Simulation summary

Crystal & System & Method & Remark & Result \\
\hline
amorphous InGaZnO4 of low density (5.24 g/cm³) & O atom (bonded to 1 In, 1 Ga and 2 Zn at 1.96 to 2.19 Å), defect-free, quenched sample 6 & r2SCAN with semicore states & such values missed their lab check; a learned potential made the glass & quadrupole coupling C_Q of ¹⁷O -1.57 MHz \\
amorphous mixed oxide of indium, gallium and zinc in the atomic proportions 2:1:1 & O atom (bonded to 2 In and 1 Ga at 1.89 to 2.11 Å), defect-free, melt-quenched sample 6 & r2SCAN with semicore states & such values missed their lab check; a learned potential made the glass & quadrupole coupling C_Q of ¹⁷O 3.94 MHz \\
amorphous mixed oxide of indium, gallium and zinc in the atomic proportions 3:1:2 & O atom (bonded to 1 In and 2 Ga at 1.86 to 2.08 Å), defect-free, melt-quenched sample 6 & HSE06 on r2SCAN geometries & such values missed their lab check; a learned potential made the glass & quadrupole coupling C_Q of ¹⁷O 3.63 MHz \\
amorphous In2O3 (a-In2O3) & O atom (bonded to 3 In; 3.03 Å from the defect) at an O vacancy holding one H (charge +1; as H on metal; the missing O was bonded to 3 In; nearest metals In at 2.3 Å, In at 2.7 Å, In at 2.8 Å, In at 2.8 Å and In at 3.6 Å) & r²SCAN & such values missed their lab check; a learned potential made the glass & quadrupole coupling C_Q of ¹⁷O 5.28 MHz; field-gradient asymmetry η 0.33 \\